Computed values

gaseous SeHPh, name: hydrido(phenyl)selenium by binary-encounter-Bethe (BEB) theory on G0W0 levels//ωB97X-D3(BJ) (remark: not checked against measurements) => total cross section for ionization by electron impact at 70 eV 18.8 Å², total cross section for ionization by electron impact at 100 eV 17.9 Å², total cross section for ionization by electron impact at 200 eV 13.8 Å², total cross section for ionization by electron impact at 500 eV 7.92 Å², total cross section for ionization by electron impact at 1000 eV 4.76 Å²
Zr3Al (space group #221), randomly distributed Al_Zr substitutional defects, 5.8 per 100 lattice sites, or 8% of the Zr sites, atoms at rest, averaged over directions by r2SCAN + Kubo-Greenwood on PBEsol geometries => residual electrical resistivity 119 uOhm cm, ratio of residual resistivity ρ0 to defect content 21 μΩ cm per % of sites
β-silicon nitride, Pd incorporated on the Si sublattice (PdSi), charge -1, spin 3/2, about Cs symmetry, nucleus: N with 3 Si at 1.72 to 1.73 Å, 4.49 Å from the atom with the most spin by HSE (remark: the ground state is unsure) => site-projected net spin of p character (PAW sphere) 0.016 electrons
the aqueous cleavage of the Si-O bond of SiF3-OSi(OH)3 (a cluster model of SiO2) by H3PO4, 2 further explicit waters, etchant at 1 mol/L, associative path by ωB97M-V/SMD//B3LYP-D4 (remark: this method missed its lab check) => ΔE_elec of the adduct intermediate Int3 vs. separated reactants -26.9 kJ mol⁻¹, relative electronic energy of the product complex (separated reactants set to zero) -46.1 kJ mol⁻¹